An O atom (bonded to 3 In and 1 Ga; 3.95 Å from the defect) at interstitial H (charge -1; as H on metal; nearest metals In at 1.8 Å, In at 1.9 Å, Ga at 2.8 Å, Ga at 3.2 Å and In at 3.5 Å) in In-Ga-O in the amorphous phase (In:Ga at. ratio 3:1) was studied in r²SCAN (remark: not checked against measurements; a learned potential made the glass; usually not the lowest form at this charge; without the cell's charged background, about 0.2 eV higher per unit of positive charge; with the core hole its sign may differ), where its ΔEB(O 1s, initial state) with respect to the pristine-film O average equals 0.31 eV and its initial-state O 1s core-level binding energy shift relative to the same atom in the defect-free structure equals 0.05 eV.
Within r²SCAN, an O atom (bonded to 2 In, 1 Ga and 1 Zn; to 2 In and 1 Ga without the defect; 2.16 Å from the defect) at an O vacancy holding one H (charge -1; as H on metal; the missing O was bonded to 2 In and 1 Zn; nearest metals In at 1.8 Å, In at 1.8 Å, Zn at 2.0 Å, Ga at 3.0 Å and Ga at 3.4 Å) in amorphous InGaZnO4 quenched at 3 K/ps (remark: not checked against measurements; a learned potential made the glass; metals trap two of the electrons, and in HSE06 such forms are almost never as stable as charge +1; without the cell's charged background, about 0.2 eV higher per unit of positive charge; with the core hole its sign may differ) is found to have a ΔEB(O 1s, initial state) with respect to the pristine-film O average of 0.40 eV and an initial-state O 1s core-level binding energy shift relative to the same atom in the defect-free structure of 0.52 eV.
An O atom (bonded to 3 Zn; 3.75 Å from the defect) at interstitial H (charge +1; as a hydroxyl; nearest metals Zn at 2.4 Å, Zn at 2.6 Å, Zn at 2.6 Å, Zn at 2.6 Å and Zn at 2.7 Å) in Ga-Zn-O in the amorphous phase (Ga:Zn at. ratio 1:5) was studied in r²SCAN (remark: not checked against measurements; a learned potential made the glass; without the cell's charged background, about 0.2 eV higher per unit of positive charge; with the core hole its sign may differ), where its ΔEB(O 1s, initial state) with respect to the pristine-film O average equals -0.13 eV and its initial-state O 1s core-level binding energy shift relative to the same atom in the defect-free structure equals 0.08 eV.
An O atom (neighbours Ga at 1.86 Å (which has 5 O), In at 2.04 Å (5 O), In at 2.14 Å (6 O); H at 2.26 Å; 2.26 Å from the defect) at interstitial H (charge -1; as H on metal; nearest metals Ga at 1.5 Å, Ga at 2.1 Å, In at 2.8 Å, Ga at 2.8 Å and In at 2.9 Å) in amorphous In-Ga oxide (In:Ga = 1:2) was studied in r²SCAN (remark: not checked against measurements; a learned potential made the glass; usually not the lowest form at this charge; without the cell's charged background, about 0.2 eV higher per unit of positive charge; with the core hole its sign may differ), where its ΔEB(O 1s, initial state) with respect to the pristine-film O average equals -0.26 eV and its initial-state O 1s core-level binding energy shift relative to the same atom in the defect-free structure equals -0.88 eV.
Within r²SCAN, an O atom (bonded to 3 In and 2 Zn; 3.48 Å from the defect) at interstitial H (charge +1; as a hydroxyl; nearest metals Zn at 2.4 Å, Zn at 2.5 Å, Zn at 2.5 Å, Zn at 2.5 Å and In at 2.6 Å) in In-Zn-O in the amorphous phase (In:Zn at. ratio 1:3) (remark: not checked against measurements; a learned potential made the glass; without the cell's charged background, about 0.2 eV higher per unit of positive charge; with the core hole its sign may differ) is found to have a ΔEB(O 1s, initial state) with respect to the pristine-film O average of -0.08 eV and an initial-state O 1s core-level binding energy shift relative to the same atom in the defect-free structure of -0.03 eV.
An O atom (bonded to 1 Ga and 2 Zn; 2.95 Å from the defect) at an O vacancy (charge 0; the missing O was bonded to 1 Ga and 3 Zn; nearest metals Ga at 1.6 Å, Zn at 1.6 Å, Zn at 1.9 Å, Zn at 2.5 Å and Zn at 3.3 Å) in amorphous In-Ga-Zn oxide (In:Ga:Zn = 1:3:6) was studied in r²SCAN (remark: not checked against measurements; a learned potential made the glass; with the core hole its sign may differ), where its ΔEB(O 1s, initial state) with respect to the pristine-film O average equals -0.39 eV and its initial-state O 1s core-level binding energy shift relative to the same atom in the defect-free structure equals -0.20 eV.
An O atom (bonded to 2 In and 2 Zn; 3.98 Å from the defect) at interstitial H (charge -1; as a hydroxyl; nearest metals In at 2.5 Å, In at 2.7 Å, Zn at 2.8 Å, Zn at 2.8 Å and In at 2.9 Å) in amorphous 2:1:1 indium-gallium-zinc oxide was studied in r²SCAN (remark: not checked against measurements; a learned potential made the glass; the structure isn't a minimum in HSE06; metals trap two of the electrons, and in HSE06 such forms are almost never as stable as charge +1; includes a lasting rearrangement of the glass; without the cell's charged background, about 0.2 eV higher per unit of positive charge; with the core hole its sign may differ), where its ΔEB(O 1s, initial state) with respect to the pristine-film O average equals 0.17 eV and its initial-state O 1s core-level binding energy shift relative to the same atom in the defect-free structure equals 0.09 eV.
An O atom (bonded to 3 In and 1 Zn; 3.93 Å from the defect) at interstitial H (charge -1; as a hydroxyl; nearest metals In at 2.6 Å, In at 2.7 Å, In at 3.0 Å, Zn at 3.0 Å and In at 3.2 Å) in amorphous 4:2:3 indium-gallium-zinc oxide was studied in r²SCAN (remark: not checked against measurements; a learned potential made the glass; metals trap two of the electrons, and in HSE06 such forms are almost never as stable as charge +1; without the cell's charged background, about 0.2 eV higher per unit of positive charge; with the core hole its sign may differ), where its ΔEB(O 1s, initial state) with respect to the pristine-film O average equals -0.06 eV and its initial-state O 1s core-level binding energy shift relative to the same atom in the defect-free structure equals -0.17 eV.
Within r²SCAN, an O atom (bonded to 3 In and 1 Zn; 3.63 Å from the defect) at interstitial H (charge +1; as a hydroxyl; nearest metals In at 2.5 Å, In at 2.6 Å, In at 2.9 Å, In at 3.2 Å and Zn at 3.2 Å) in In-Zn-O in the amorphous phase (In:Zn at. ratio 1:1) (remark: not checked against measurements; a learned potential made the glass; includes a lasting rearrangement of the glass; without the cell's charged background, about 0.2 eV higher per unit of positive charge; with the core hole its sign may differ) is found to have a ΔEB(O 1s, initial state) with respect to the pristine-film O average of 0.04 eV and an initial-state O 1s core-level binding energy shift relative to the same atom in the defect-free structure of -0.04 eV.
Within r²SCAN, an O atom (bonded to 3 Ga; 2.88 Å from the defect) at an O vacancy (charge +2; the missing O was bonded to 1 In and 2 Ga; nearest metals In at 1.8 Å, Ga at 2.1 Å, Ga at 2.9 Å, Zn at 3.2 Å and Ga at 3.3 Å) in amorphous In-Ga-Zn oxide (In:Ga:Zn = 1:2:1) (remark: not checked against measurements; a learned potential made the glass; without the cell's charged background, about 0.2 eV higher per unit of positive charge; with the core hole its sign may differ) is found to have a ΔEB(O 1s, initial state) with respect to the pristine-film O average of -0.20 eV and an initial-state O 1s core-level binding energy shift relative to the same atom in the defect-free structure of -0.04 eV.
Within r²SCAN, an O atom (bonded to 2 In and 1 Ga; 3.98 Å from the defect) at an O vacancy holding one H (charge -1; as H on metal; the missing O was bonded to 3 In and 1 Ga; nearest metals Ga at 1.4 Å, In at 2.0 Å, In at 2.5 Å, In at 3.6 Å and Ga at 3.9 Å) in amorphous 3:1:1 indium-gallium-zinc oxide (remark: not checked against measurements; a learned potential made the glass; metals trap two of the electrons, and in HSE06 such forms are almost never as stable as charge +1; without the cell's charged background, about 0.2 eV higher per unit of positive charge; with the core hole its sign may differ) is found to have a ΔEB(O 1s, initial state) with respect to the pristine-film O average of 0.43 eV and an initial-state O 1s core-level binding energy shift relative to the same atom in the defect-free structure of 0.15 eV.
An O atom (bonded to 4 Zn; 2.91 Å from the defect) at interstitial H (charge +1; as a hydroxyl; nearest metals Zn at 2.5 Å, Zn at 2.6 Å, In at 2.6 Å, In at 2.6 Å and Zn at 2.8 Å) in amorphous In-Zn oxide (In:Zn = 1:2) was studied in r²SCAN (remark: not checked against measurements; a learned potential made the glass; without the cell's charged background, about 0.2 eV higher per unit of positive charge; with the core hole its sign may differ), where its ΔEB(O 1s, initial state) with respect to the pristine-film O average equals 0.53 eV and its initial-state O 1s core-level binding energy shift relative to the same atom in the defect-free structure equals 0.14 eV.
Within r²SCAN, an O atom (neighbours Ga at 1.88 Å (which has 4 O), Zn at 1.94 Å (4 O), Zn at 2.03 Å (5 O), In at 2.26 Å (5 O)) in amorphous 1:1:2 indium-gallium-zinc oxide (sample 6, generated by quenching, no defect introduced) (remark: not checked against measurements; a learned potential made the glass) is found to have a ΔEB(O 1s, initial state) with respect to the pristine-film O average of 0.09 eV.
An O atom (bonded to 1 Ga and 3 Zn; 2.69 Å from the defect) at interstitial H (charge +1; as a hydroxyl; nearest metals Zn at 2.4 Å, Zn at 2.5 Å, In at 2.5 Å, Zn at 2.5 Å and Ga at 2.6 Å) in amorphous 5:1:6 indium-gallium-zinc oxide was studied in r²SCAN (remark: not checked against measurements; a learned potential made the glass; without the cell's charged background, about 0.2 eV higher per unit of positive charge; with the core hole its sign may differ), where its ΔEB(O 1s, initial state) with respect to the pristine-film O average equals 0.27 eV and its initial-state O 1s core-level binding energy shift relative to the same atom in the defect-free structure equals 0.12 eV.
An O atom (bonded to 4 In; 3.20 Å from the defect) at an O vacancy holding one H (charge -1; as H on metal; the missing O was bonded to 3 In and 1 Zn; nearest metals Zn at 1.6 Å, In at 2.1 Å, In at 2.2 Å, In at 3.6 Å and In at 3.7 Å) in amorphous 4:1:1 indium-gallium-zinc oxide was studied in r²SCAN (remark: not checked against measurements; a learned potential made the glass; it may ionize in a larger cell; metals trap two of the electrons, and in HSE06 such forms are almost never as stable as charge +1; includes a lasting rearrangement of the glass; without the cell's charged background, about 0.2 eV higher per unit of positive charge; with the core hole its sign may differ), where its ΔEB(O 1s, initial state) with respect to the pristine-film O average equals 0.46 eV and its initial-state O 1s core-level binding energy shift relative to the same atom in the defect-free structure equals 0.01 eV.
An O atom (neighbours Ga at 1.83 Å (which has 4 O), Ga at 1.86 Å (5 O), Zn at 2.11 Å (5 O); 3.39 Å from the defect) at an O vacancy (charge 0; the missing O was bonded to 2 In and 2 Zn; nearest metals In at 2.0 Å, In at 2.2 Å, Zn at 2.6 Å, Zn at 3.1 Å and In at 3.7 Å) in amorphous 2:1:2 indium-gallium-zinc oxide was studied in r²SCAN (remark: not checked against measurements; a learned potential made the glass; it may ionize in a larger cell; with the core hole its sign may differ), where its ΔEB(O 1s, initial state) with respect to the pristine-film O average equals -0.40 eV and its initial-state O 1s core-level binding energy shift relative to the same atom in the defect-free structure equals -0.41 eV.
An O atom (bonded to 2 In and 2 Ga; 2.91 Å from the defect) at interstitial H (charge +1; as a hydroxyl; nearest metals Ga at 2.5 Å, Ga at 2.6 Å, Ga at 2.6 Å, In at 2.8 Å and In at 2.9 Å) in In-Ga-O in the amorphous phase (In:Ga at. ratio 2:1) was studied in r²SCAN (remark: not checked against measurements; a learned potential made the glass; without the cell's charged background, about 0.2 eV higher per unit of positive charge; with the core hole its sign may differ), where its ΔEB(O 1s, initial state) with respect to the pristine-film O average equals 0.35 eV and its initial-state O 1s core-level binding energy shift relative to the same atom in the defect-free structure equals 0.02 eV.
An O atom (bonded to 2 In and 2 Zn; 3.40 Å from the defect) at interstitial H (charge -1; as H on metal; nearest metals In at 1.8 Å, In at 2.0 Å, In at 2.8 Å, In at 3.0 Å and In at 3.4 Å) in amorphous 3:1:2 indium-gallium-zinc oxide was studied in r²SCAN (remark: not checked against measurements; a learned potential made the glass; usually not the lowest form at this charge; includes a lasting rearrangement of the glass; without the cell's charged background, about 0.2 eV higher per unit of positive charge; with the core hole its sign may differ), where its ΔEB(O 1s, initial state) with respect to the pristine-film O average equals -0.13 eV and its initial-state O 1s core-level binding energy shift relative to the same atom in the defect-free structure equals -0.15 eV.
Within r²SCAN, an O atom (bonded to 3 Ga; 2.73 Å from the defect) at interstitial H (charge -1; as H on metal; nearest metals Ga at 1.6 Å, Ga at 2.2 Å, Ga at 2.5 Å, Ga at 2.6 Å and Ga at 3.2 Å) in amorphous Ga2O3 (a-Ga2O3) (remark: not checked against measurements; a learned potential made the glass; usually not the lowest form at this charge; includes a lasting rearrangement of the glass; without the cell's charged background, about 0.2 eV higher per unit of positive charge; with the core hole its sign may differ) is found to have a ΔEB(O 1s, initial state) with respect to the pristine-film O average of -0.15 eV and an initial-state O 1s core-level binding energy shift relative to the same atom in the defect-free structure of -0.06 eV.
An O atom (bonded to 1 In and 3 Zn; 3.56 Å from the defect) at an O vacancy holding one H (charge +1; as H on metal; the missing O was bonded to 4 Zn; nearest metals Zn at 1.9 Å, Zn at 2.0 Å, Zn at 2.0 Å, Zn at 2.8 Å and Zn at 3.1 Å) in In-Zn-O in the amorphous phase (In:Zn at. ratio 1:5) was studied in r²SCAN (remark: not checked against measurements; a learned potential made the glass; without the cell's charged background, about 0.2 eV higher per unit of positive charge; with the core hole its sign may differ), where its ΔEB(O 1s, initial state) with respect to the pristine-film O average equals -0.08 eV and its initial-state O 1s core-level binding energy shift relative to the same atom in the defect-free structure equals 0.03 eV.
Within r²SCAN, an O atom (bonded to 2 Ga and 1 Zn; 3.46 Å from the defect) at an O vacancy holding one H (charge -1; as H on metal; the missing O was bonded to 3 Ga; nearest metals Ga at 1.4 Å, In at 2.1 Å, Zn at 2.4 Å, Ga at 3.3 Å and Ga at 3.4 Å) in amorphous 1:3:2 indium-gallium-zinc oxide (remark: not checked against measurements; a learned potential made the glass; metals trap two of the electrons, and in HSE06 such forms are almost never as stable as charge +1; without the cell's charged background, about 0.2 eV higher per unit of positive charge; with the core hole its sign may differ) is found to have a ΔEB(O 1s, initial state) with respect to the pristine-film O average of -0.31 eV and an initial-state O 1s core-level binding energy shift relative to the same atom in the defect-free structure of -0.06 eV.
An O atom (bonded to 3 In; to 4 In without the defect; 2.45 Å from the defect) at an O vacancy holding one H (charge +1; as H on metal; the missing O was bonded to 3 In; nearest metals In at 1.6 Å, In at 2.2 Å, In at 2.4 Å, In at 3.1 Å and In at 3.8 Å) in amorphous In2O3 (a-In2O3) was studied in r²SCAN (remark: not checked against measurements; a learned potential made the glass; includes a lasting rearrangement of the glass; without the cell's charged background, about 0.2 eV higher per unit of positive charge; with the core hole its sign may differ), where its ΔEB(O 1s, initial state) with respect to the pristine-film O average equals -0.26 eV and its initial-state O 1s core-level binding energy shift relative to the same atom in the defect-free structure equals -0.24 eV.
An O atom (bonded to 4 In; 3.83 Å from the defect) at an O vacancy holding one H (charge -1; as H on metal; the missing O was bonded to 2 In and 1 Ga; nearest metals In at 1.8 Å, In at 2.1 Å, Ga at 2.1 Å, In at 3.7 Å and Ga at 3.7 Å) in In-Ga-O in the amorphous phase (In:Ga at. ratio 1:1) was studied in r²SCAN (remark: not checked against measurements; a learned potential made the glass; metals trap two of the electrons, and in HSE06 such forms are almost never as stable as charge +1; without the cell's charged background, about 0.2 eV higher per unit of positive charge; with the core hole its sign may differ), where its ΔEB(O 1s, initial state) with respect to the pristine-film O average equals -0.55 eV and its initial-state O 1s core-level binding energy shift relative to the same atom in the defect-free structure equals -0.16 eV.